Formula & Functional & Result \\
\hline
TaH(CH$_3$)$_2$Cl$_2$ + BH$_3$ → TaH$_2$(CH$_3$)Cl$_2$ + BH$_2$CH$_3$ (gas-phase ligand exchange) & ωB97X-D3(BJ) & Ta-H distance (new bond in the first product) 1.75 Å; Ta-H Mayer bond order (new bond in the first product) 0.99; Hirshfeld charge on the Ta in the first product 0.59 e; B-C distance (new bond in the second product) 1.56 Å; B-C Mayer bond order (new bond in the second product) 1.16; Hirshfeld charge on the B in the second product 0.18 e \\
TaH$_3$F$_2$ + AlH$_3$ → TaH$_4$F + AlH$_2$F (gas-phase ligand exchange) & ωB97X-D3(BJ) & Ta-H distance (new bond in the first product) 1.76 Å; Ta-H Mayer bond order (new bond in the first product) 0.97; Hirshfeld charge on the Ta in the first product 0.68 e; Al-F distance (new bond in the second product) 1.66 Å; Al-F Mayer bond order (new bond in the second product) 1.08; Hirshfeld charge on the Al in the second product 0.61 e \\